Calculated properties

USSe (space group Pnma, orthorhombic), ε_[100] = +0.5%, uniaxial; r²SCAN; average DOS within approximately ±0.4 eV of the Fermi level 0.481 states/eV per atom; spin polarisation near the Fermi level 95.41 %; maximum site-projected spin moment 1.926 μB